Simulation summary

[r2SCAN+rVV10] bare Si(100), with buckled dimers (p(2×2)), Al atom (in AlCl2; bonded to 2 Cl, and to Si of the surface) of reacted AlMeCl2 (split into AlCl2 (on Si) and CH3 (on Si)), coverage 0.85 per nm² (remark: other products may be lower): smallest bonded Al–Cl distance = 2.09 angstrom, maximum bond distance r_max(Al–Cl) = 2.11 angstrom, length of the Al-Si bond to the substrate = 2.39 angstrom, perpendicular height above the outermost heavy atom of the adsorbate-free substrate = 1.5 angstrom